DFT results

r2SCAN predicts that a neutral radium vacancy defect in WScRa2O6 in Fm-3m (40-atom cell, chemical potentials of the pure elements) has an energy of formation of 3.0 eV.
PBEsol predicts that a neutral Sb vacancy in Pt5SnSb in P4/mmm (28-atom cell, from the pure elements) has an energy of formation of 3.1 eV.
MACE-MPA-0 (machine-learned potential) predicts that a neutral Sr-on-Zn antisite (4-fold site) in Sr2Zn3SnGe4 in P-4m2 (30-atom cell, from the pure elements) has an energy of formation of -0.3 eV.
r2SCAN predicts that a neutral scandium antisite on the lanthanum site (site 1 of 2) in ScY2La3Te6 in C2/m (36-atom cell, chemical potentials of the pure elements) has an energy of formation of 1.5 eV.
PET-OMat-S (machine-learned potential) gives a neutral gallium vacancy defect (next to 1 In and 3 S) in Ga4In4S3Se5 in P3m1 (48-atom cell, chemical potentials of the pure elements) (remark: doubtful: it includes the strain energy of another functional's geometry) an energy of formation of 2.0 eV.
HSE06 predicts that a neutral aluminum vacancy defect (next to 8 Al, 2 Mo and 2 W) in Al9MoWTi in Fmm2 (36-atom cell, chemical potentials of the pure elements) (remark: doubtful: it includes the strain energy of another functional's geometry) has an energy of formation of 1.0 eV.
PET-MAD-S 1.6 (machine-learned potential) predicts that a neutral Cu interstitial in InGa2B2Sb5 in Cm (30-atom cell, from the pure elements) (remark: doubtful) has an energy of formation of 1.2 eV.
LDA gives a neutral nickel antisite on the boron site in dinickel boride (Ni2B) in Fm-3m (24-atom cell, B-rich growth conditions) (remark: doubtful: it includes the strain energy of another functional's geometry) an energy of formation of 3.3 eV.
rVV10 gives a neutral sulfur self-interstitial in NbZr3S8 in R-3m (24-atom cell, chemical potentials of the pure elements) an energy of formation of 0.9 eV.
r2SCAN+D4 gives a neutral strontium vacancy defect in Bi2MgSrCs2 in P-4m2 (24-atom cell, chemical potentials of the pure elements) (remark: doubtful: it includes the strain energy of another functional's geometry) an energy of formation of 3.6 eV.
HSE06 gives a neutral Hf vacancy (site 1 of 2) in Hf4Nb2Al3C3 in C2/c (24-atom cell, from the pure elements) (remark: doubtful: it includes the strain energy of another functional's geometry) an energy of formation of 5.3 eV.
optB88-vdW gives a neutral zinc vacancy defect (next to 8 Ti and 6 Zn) in Zn3Ti2Hf in P4/mmm (24-atom cell, chemical potentials of the pure elements) (remark: doubtful: it includes the strain energy of another functional's geometry) an energy of formation of 1.7 eV.